Relaxed structures from a DFT study of Si on Ga's site at the Ga core of the 90° Shockley partial in GaP (F-43m)

They can include metastable forms and reference structures, such as a clean host or a free molecule. Learned potentials proposed many of the starting structures, and made any amorphous part.

The defect in the dipole's cell (Ga287P288Si, charge +1), relaxed in r2SCAN:
576
Lattice="18.8726 -18.9398 0.0166 21.1277 18.9398 -0.0294 0 0 15.4207" pbc="T T T"
Ga 21.848 -15.377 0.013
P 15.072 -13.01 0.01
P 21.748 -13.014 0.008
Ga 17.305 -12.218 0.011
P 10.559 -9.856 0.02
P 17.276 -9.852 0.007
Ga 19.507 -9.069 0.005
P 19.545 -6.704 0.005
P 26.159 -6.719 0.001
Ga 28.376 -5.968 0.021
Ga 8.266 -5.875 0.015
Ga 21.773 -5.915 0.002
P 28.44 -3.6 0.016
P 34.831 -3.649 -0.008
P 8.175 -3.512 0.013
P 21.899 -3.549 -0.001
Ga 3.653 -2.755 0.014
Ga 17.5 -2.757 0
P 17.84 -0.406 -0.001
Ga 1.046 0.399 0.016
P 34.08 2.715 0.003
P 7.356 2.774 -0.001
P 20.339 2.76 -0.005
P 13.79 2.912 0.046
Ga 16.017 3.626 0.021
Ga 22.581 3.564 -0.008
Ga 36.307 3.566 -0.012
P 22.687 5.924 -0.003
P 29.433 5.866 0.033
P 16.081 5.958 0
Ga 18.293 6.728 -0.002
Ga 24.928 6.706 0.002
Ga 31.678 6.691 0
P 11.676 9.03 0
P 18.298 9.076 0.002
P 24.958 9.072 -0.001
Ga 13.88 9.809 0.024
Ga 20.509 9.871 -0.005
Ga 27.194 9.867 0.01
P 20.464 12.229 -0.01
P 27.166 12.237 -0.006
Ga 16.048 12.943 -0.007
Ga 22.679 13.021 -0.012
P 22.564 15.381 -0.022
Ga 18.121 16.15 -0.021
P 3.294 -0.401 0.068
Ga 7.588 0.388 0.053
Ga 29.417 3.477 0.088
P 13.851 12.154 0.069
Ga 30.659 -2.896 0.225
Ga 13.395 0.571 0.241
P 31.261 -0.603 0.749
Ga 11.178 0.569 1.29
P 33.327 -0.601 1.642
P 11.771 -3.428 1.788
P 10.629 2.865 1.826
P 16.323 -16.168 1.935
Ga 18.542 -15.368 1.939
P 18.428 -13.01 1.936
P 25.038 -12.981 1.914
Ga 13.914 -12.25 1.94
Ga 20.645 -12.222 1.934
P 13.91 -9.863 1.933
P 20.612 -9.862 1.931
P 27.216 -9.859 1.915
Ga 16.155 -9.066 1.937
Ga 22.825 -9.068 1.931
Ga 29.437 -9.146 1.929
P 29.433 -6.812 1.936
P 16.196 -6.692 1.94
P 22.857 -6.711 1.929
P 9.45 -6.629 1.938
Ga 18.444 -5.914 1.934
Ga 25.073 -5.938 1.926
Ga 11.71 -5.818 1.873
P 25.168 -3.576 1.922
P 4.821 -3.529 1.948
P 18.574 -3.548 1.938
Ga 33.749 -2.923 1.933
Ga 27.382 -2.826 1.937
Ga 14.123 -2.708 1.903
Ga 20.823 -2.749 1.924
P 27.708 -0.465 1.867
P 21.15 -0.395 1.906
Ga 23.414 0.406 1.857
Ga 37.75 0.412 1.893
P 4.076 2.763 1.922
P 17.055 2.757 1.928
P 23.699 2.76 1.91
Ga 32.839 3.437 1.932
Ga 25.98 3.524 1.918
Ga 6.242 3.614 1.891
Ga 19.272 3.561 1.927
Si 12.725 3.663 1.892
P 32.794 5.84 1.919
P 12.766 5.922 1.922
P 19.367 5.92 1.927
P 26.057 5.898 1.924
Ga 8.358 6.746 1.873
Ga 14.999 6.701 1.933
Ga 21.589 6.72 1.926
P 14.974 9.042 1.949
P 21.616 9.082 1.925
P 28.336 9.068 1.938
Ga 17.185 9.835 1.931
Ga 23.843 9.875 1.925
P 17.144 12.19 1.931
P 23.811 12.24 1.919
Ga 19.343 12.998 1.919
Ga 26.04 13.045 1.923
P 19.229 15.358 1.906
Ga 21.422 16.168 1.904
P 21.101 18.529 1.905
Ga 9.441 -9.026 1.952
Ga 31.627 -6.059 2.039
Ga 7.053 -2.687 1.979
P 14.65 -0.388 1.975
Ga 4.442 0.405 1.98
Ga 16.848 0.391 1.953
Ga 28.313 6.677 1.965
P 6.729 -0.332 2.101
P 30.491 2.655 2.067
P 31.587 -3.721 2.173
Ga 29.86 0.365 2.377
P 11.3 -0.349 3.515
Ga 26.603 0.383 3.746
Ga 34.298 0.388 3.716
Ga 26.112 -9.112 3.849
P 12.814 -6.63 3.833
Ga 24.12 -2.767 3.846
Ga 10.745 -2.652 3.765
P 24.396 -0.409 3.82
P 36.592 -0.414 3.76
Ga 1.067 0.404 3.84
P 34.05 2.738 3.838
P 13.718 2.796 3.752
P 7.304 2.884 3.826
Ga 15.964 3.566 3.83
Ga 22.595 3.56 3.843
Ga 36.3 3.555 3.825
Ga 9.491 3.676 3.791
P 22.699 5.925 3.848
P 9.46 6.004 3.797
Ga 24.941 6.716 3.85
P 11.674 9.059 3.845
P 24.978 9.09 3.848
P 20.456 12.218 3.847
P 27.219 12.291 3.846
Ga 22.67 13.012 3.843
P 22.549 15.371 3.833
Ga 18.121 16.169 3.825
P 19.651 -16.174 3.864
Ga 21.856 -15.377 3.868
P 15.068 -13.021 3.862
P 21.744 -13.02 3.862
Ga 17.303 -12.226 3.862
Ga 23.945 -12.227 3.857
P 10.56 -9.864 3.873
P 17.278 -9.861 3.86
P 23.907 -9.876 3.856
Ga 19.508 -9.075 3.859
Ga 12.794 -9.024 3.854
P 26.117 -6.773 3.854
P 19.548 -6.711 3.857
Ga 28.337 -6.094 3.862
Ga 15.081 -5.873 3.865
Ga 21.773 -5.917 3.855
Ga 8.336 -5.774 3.872
P 28.331 -3.773 3.851
P 21.895 -3.555 3.851
P 34.838 -3.623 3.877
P 15.181 -3.5 3.874
P 8.353 -3.359 3.874
Ga 3.631 -2.765 3.865
Ga 17.475 -2.741 3.863
P 3.294 -0.406 3.863
P 17.835 -0.392 3.914
Ga 13.509 0.369 3.862
Ga 20.091 0.403 3.865
P 27.075 2.714 3.871
P 20.352 2.761 3.851
P 16.054 5.916 3.864
P 29.428 5.86 3.919
Ga 11.664 6.725 3.865
Ga 18.272 6.702 3.854
Ga 31.68 6.679 3.856
P 18.287 9.056 3.856
Ga 13.888 9.801 3.887
Ga 20.499 9.858 3.852
Ga 27.219 9.902 3.858
P 13.868 12.135 3.924
Ga 16.048 12.959 3.865
Ga 29.402 3.47 3.985
Ga 30.445 -2.925 4.103
Ga 7.72 0.572 4.099
P 29.879 -0.616 4.646
Ga 9.935 0.568 5.169
P 27.803 -0.609 5.513
P 33.42 -0.466 5.691
Ga 37.726 0.403 5.7
P 10.521 2.815 5.687
Ga 12.706 3.592 5.746
Ga 8.365 6.738 5.747
P 21.114 18.541 5.734
P 16.302 -16.175 5.785
Ga 18.529 -15.378 5.79
P 18.419 -13.017 5.792
P 25.04 -12.984 5.794
Ga 13.948 -12.211 5.79
Ga 20.639 -12.23 5.791
P 20.605 -9.868 5.789
P 27.221 -9.861 5.775
P 13.926 -9.838 5.779
Ga 16.168 -9.057 5.786
Ga 22.818 -9.077 5.783
Ga 29.438 -9.132 5.797
Ga 9.441 -9.029 5.8
P 29.434 -6.794 5.806
P 16.207 -6.69 5.781
P 22.845 -6.722 5.785
P 9.449 -6.633 5.798
Ga 25.061 -5.963 5.783
Ga 18.452 -5.913 5.784
Ga 11.706 -5.816 5.778
P 4.798 -3.555 5.785
P 18.583 -3.551 5.78
P 25.134 -3.61 5.782
P 11.756 -3.421 5.775
Ga 27.344 -2.918 5.762
Ga 20.829 -2.753 5.78
Ga 33.731 -2.832 5.789
Ga 7.016 -2.7 5.784
Ga 14.076 -2.667 5.814
P 21.159 -0.4 5.787
Ga 4.287 0.398 5.821
Ga 16.681 0.405 5.827
Ga 23.389 0.417 5.766
P 4.075 2.767 5.779
P 17.006 2.76 5.771
P 23.682 2.768 5.779
Ga 19.244 3.549 5.768
Ga 32.921 3.544 5.805
Ga 6.256 3.609 5.782
Ga 25.948 3.551 5.775
P 12.759 5.937 5.769
P 19.359 5.912 5.78
P 26.046 5.917 5.785
P 32.843 5.912 5.781
Ga 14.97 6.702 5.796
Ga 21.584 6.709 5.775
Ga 28.299 6.701 5.82
P 14.982 9.046 5.81
P 21.612 9.071 5.777
P 28.331 9.083 5.793
Ga 17.19 9.833 5.785
Ga 23.839 9.862 5.776
P 17.155 12.183 5.782
P 23.802 12.226 5.769
Ga 19.347 13.009 5.773
Ga 26.029 13.026 5.769
P 19.231 15.372 5.758
Ga 21.426 16.178 5.759
Ga 31.637 -6.048 5.865
P 31.605 -3.707 5.949
P 6.476 -0.384 5.858
P 14.379 -0.303 5.927
P 30.685 2.703 5.927
Ga 31.283 0.408 6.231
P 9.791 -0.376 7.374
Ga 10.398 -2.67 7.617
P 24.547 -0.408 7.633
Ga 26.853 0.386 7.584
Ga 34.534 0.374 7.572
Ga 9.491 3.628 7.631
P 19.645 -16.174 7.719
Ga 21.852 -15.377 7.719
P 15.073 -13.009 7.721
P 21.749 -13.014 7.718
Ga 17.306 -12.217 7.722
Ga 23.944 -12.191 7.711
P 10.559 -9.855 7.731
P 17.276 -9.851 7.719
P 23.922 -9.841 7.71
Ga 19.507 -9.068 7.717
Ga 26.137 -9.072 7.703
Ga 12.802 -9.046 7.709
P 12.84 -6.667 7.687
P 19.545 -6.703 7.717
P 26.16 -6.719 7.711
Ga 28.378 -5.971 7.728
Ga 8.264 -5.877 7.726
Ga 15.098 -5.891 7.708
Ga 21.774 -5.914 7.714
P 28.441 -3.602 7.725
P 34.832 -3.646 7.703
P 8.173 -3.516 7.723
P 15.223 -3.526 7.701
P 21.898 -3.548 7.712
Ga 3.654 -2.754 7.724
Ga 17.496 -2.751 7.708
Ga 24.129 -2.755 7.704
P 17.831 -0.4 7.707
P 36.738 -0.42 7.66
Ga 1.048 0.4 7.725
Ga 20.064 0.406 7.692
P 27.111 2.733 7.677
P 34.081 2.716 7.714
P 7.335 2.773 7.694
P 20.328 2.762 7.702
P 13.814 2.887 7.688
Ga 16.005 3.612 7.709
Ga 22.572 3.564 7.701
Ga 36.308 3.567 7.699
P 22.684 5.923 7.708
P 29.432 5.866 7.744
P 9.463 5.968 7.661
P 16.079 5.952 7.718
Ga 11.67 6.715 7.696
Ga 18.285 6.726 7.709
Ga 24.926 6.705 7.713
Ga 31.678 6.691 7.711
P 11.671 9.049 7.7
P 18.3 9.077 7.714
P 24.957 9.071 7.709
Ga 13.879 9.815 7.739
Ga 20.51 9.871 7.705
Ga 27.193 9.866 7.72
P 20.465 12.23 7.701
P 27.164 12.235 7.704
Ga 16.049 12.947 7.704
Ga 22.68 13.022 7.698
P 22.565 15.382 7.688
Ga 18.123 16.152 7.689
P 3.295 -0.399 7.778
Ga 7.588 0.389 7.76
Ga 29.416 3.476 7.8
P 13.852 12.159 7.779
Ga 30.66 -2.896 7.934
Ga 13.382 0.589 7.939
P 31.261 -0.602 8.459
Ga 11.16 0.581 9.003
P 33.327 -0.599 9.352
P 11.77 -3.426 9.498
P 10.556 2.828 9.536
P 16.327 -16.167 9.645
Ga 18.547 -15.367 9.649
P 18.429 -13.009 9.646
P 25.041 -12.983 9.624
Ga 13.915 -12.248 9.65
Ga 20.647 -12.223 9.645
P 13.909 -9.86 9.643
P 20.614 -9.862 9.642
P 27.219 -9.861 9.626
Ga 16.154 -9.061 9.647
Ga 22.828 -9.07 9.641
Ga 29.439 -9.141 9.639
P 29.433 -6.808 9.646
P 16.193 -6.685 9.65
P 22.859 -6.712 9.639
P 9.45 -6.629 9.649
Ga 18.442 -5.909 9.645
Ga 25.075 -5.939 9.637
Ga 11.709 -5.814 9.584
P 25.169 -3.577 9.632
P 18.569 -3.542 9.648
Ga 33.75 -2.921 9.643
Ga 27.383 -2.829 9.647
Ga 14.12 -2.693 9.613
Ga 20.819 -2.746 9.635
P 27.709 -0.467 9.577
P 21.143 -0.392 9.616
Ga 23.409 0.407 9.567
Ga 37.752 0.414 9.604
P 4.073 2.763 9.632
P 17.04 2.762 9.636
P 23.691 2.76 9.621
Ga 32.839 3.438 9.642
Ga 25.975 3.524 9.629
Ga 6.24 3.61 9.6
Ga 19.255 3.56 9.637
Ga 12.715 3.672 9.605
P 32.794 5.841 9.63
P 19.364 5.919 9.637
P 26.055 5.897 9.635
P 12.769 5.997 9.634
Ga 8.365 6.741 9.584
Ga 14.983 6.722 9.643
Ga 21.584 6.719 9.636
P 21.615 9.082 9.635
P 28.335 9.067 9.648
Ga 17.192 9.849 9.642
Ga 23.842 9.875 9.635
P 17.15 12.201 9.641
P 23.811 12.241 9.629
Ga 19.348 13.005 9.63
Ga 26.04 13.046 9.634
P 19.232 15.363 9.617
Ga 21.425 16.171 9.614
P 21.104 18.532 9.616
Ga 9.44 -9.025 9.662
P 4.822 -3.528 9.659
Ga 7.055 -2.686 9.69
P 14.636 -0.376 9.683
Ga 4.444 0.407 9.69
Ga 16.834 0.399 9.661
Ga 28.311 6.676 9.675
P 14.989 9.062 9.66
Ga 31.628 -6.056 9.75
P 6.731 -0.33 9.81
P 30.491 2.655 9.777
P 31.587 -3.719 9.883
Ga 29.86 0.365 10.087
P 11.316 -0.35 11.231
Ga 34.298 0.389 11.426
P 12.813 -6.627 11.544
Ga 10.751 -2.646 11.477
P 24.394 -0.409 11.529
P 36.593 -0.413 11.47
Ga 26.602 0.382 11.455
P 34.052 2.739 11.548
P 13.746 2.767 11.533
P 7.284 2.887 11.549
Ga 36.302 3.555 11.535
Ga 9.476 3.657 11.473
P 9.468 5.995 11.504
P 22.551 15.372 11.544
Ga 18.123 16.172 11.536
P 19.654 -16.173 11.577
Ga 21.861 -15.377 11.582
P 15.069 -13.02 11.572
P 21.746 -13.02 11.573
Ga 17.303 -12.225 11.571
Ga 23.948 -12.23 11.565
P 10.56 -9.863 11.583
P 17.278 -9.859 11.569
P 23.909 -9.878 11.567
Ga 19.508 -9.074 11.568
Ga 26.116 -9.113 11.557
Ga 12.793 -9.022 11.564
P 26.119 -6.774 11.566
P 19.548 -6.71 11.566
Ga 28.339 -6.097 11.576
Ga 15.079 -5.865 11.577
Ga 21.773 -5.916 11.564
Ga 8.336 -5.771 11.582
P 28.332 -3.776 11.563
P 21.894 -3.555 11.559
P 34.839 -3.62 11.587
P 15.175 -3.49 11.587
P 8.356 -3.357 11.585
Ga 3.632 -2.763 11.575
Ga 24.119 -2.767 11.555
Ga 17.47 -2.735 11.575
P 3.298 -0.404 11.575
P 17.828 -0.386 11.623
Ga 1.07 0.405 11.552
Ga 13.523 0.388 11.592
Ga 20.085 0.405 11.576
P 27.074 2.713 11.58
P 20.339 2.763 11.565
Ga 15.952 3.55 11.558
Ga 22.585 3.559 11.555
P 16.051 5.909 11.567
P 22.697 5.925 11.558
P 29.427 5.86 11.629
Ga 11.669 6.747 11.551
Ga 18.263 6.699 11.562
Ga 24.939 6.715 11.56
Ga 31.68 6.68 11.566
P 11.668 9.078 11.567
P 18.288 9.055 11.565
P 24.977 9.09 11.559
Ga 13.887 9.806 11.593
Ga 20.499 9.858 11.562
Ga 27.219 9.903 11.568
P 13.87 12.14 11.636
P 20.457 12.218 11.557
P 27.219 12.292 11.557
Ga 16.05 12.963 11.575
Ga 22.671 13.013 11.554
Ga 29.401 3.47 11.695
Ga 30.445 -2.925 11.814
Ga 7.72 0.579 11.809
P 29.878 -0.617 12.356
Ga 9.94 0.569 12.868
P 27.803 -0.609 13.223
P 33.419 -0.466 13.401
Ga 37.726 0.403 13.41
P 10.521 2.817 13.385
Ga 8.366 6.736 13.441
P 21.115 18.541 13.444
P 16.303 -16.175 13.495
Ga 18.53 -15.378 13.501
P 18.42 -13.017 13.502
P 25.04 -12.982 13.508
Ga 13.948 -12.211 13.5
Ga 20.639 -12.23 13.5
P 20.605 -9.868 13.498
P 27.221 -9.863 13.487
P 13.926 -9.838 13.488
Ga 16.168 -9.057 13.495
Ga 22.818 -9.077 13.491
Ga 29.438 -9.133 13.517
Ga 9.441 -9.029 13.51
P 29.434 -6.794 13.525
P 16.207 -6.69 13.489
P 22.845 -6.722 13.493
P 9.449 -6.633 13.508
Ga 25.061 -5.964 13.492
Ga 18.452 -5.912 13.493
Ga 11.706 -5.816 13.491
P 4.799 -3.554 13.496
P 18.583 -3.551 13.489
P 25.134 -3.61 13.491
P 11.756 -3.421 13.49
Ga 27.344 -2.918 13.472
Ga 20.829 -2.753 13.489
Ga 33.731 -2.832 13.499
Ga 7.017 -2.699 13.493
Ga 14.076 -2.672 13.539
P 21.158 -0.4 13.494
Ga 4.29 0.398 13.534
Ga 16.687 0.405 13.545
Ga 23.389 0.417 13.475
P 4.077 2.768 13.5
P 17.003 2.761 13.504
P 23.682 2.768 13.487
Ga 19.242 3.55 13.492
Ga 32.921 3.544 13.514
Ga 6.257 3.611 13.504
Ga 12.705 3.592 13.453
Ga 25.947 3.551 13.483
P 12.76 5.936 13.466
P 19.359 5.913 13.489
P 26.046 5.917 13.494
P 32.843 5.912 13.491
Ga 14.971 6.702 13.491
Ga 21.584 6.709 13.485
Ga 28.299 6.701 13.53
P 14.982 9.045 13.517
P 21.612 9.072 13.488
P 28.331 9.083 13.503
Ga 17.19 9.832 13.491
Ga 23.84 9.862 13.486
P 17.155 12.182 13.492
P 23.803 12.226 13.48
Ga 19.347 13.009 13.482
Ga 26.03 13.027 13.479
P 19.231 15.371 13.468
Ga 21.427 16.178 13.469
Ga 31.636 -6.048 13.576
P 6.48 -0.382 13.57
P 30.685 2.703 13.636
P 31.604 -3.707 13.661
P 14.388 -0.308 13.654
Ga 31.283 0.408 13.941
P 9.794 -0.363 15.088
Ga 10.4 -2.666 15.33
P 24.549 -0.408 15.341
Ga 26.854 0.387 15.293
Ga 34.533 0.373 15.282
Ga 9.507 3.641 15.317
P 19.643 -16.175 15.431
Ga 23.942 -12.188 15.42
P 23.92 -9.839 15.421
Ga 26.134 -9.072 15.412
Ga 12.802 -9.048 15.42
P 12.841 -6.67 15.397
Ga 15.101 -5.9 15.42
P 15.229 -3.537 15.415
Ga 24.129 -2.755 15.413
P 36.737 -0.422 15.369
Ga 20.072 0.404 15.404
P 27.112 2.734 15.386
P 9.456 5.972 15.37
Ga 11.665 6.693 15.381
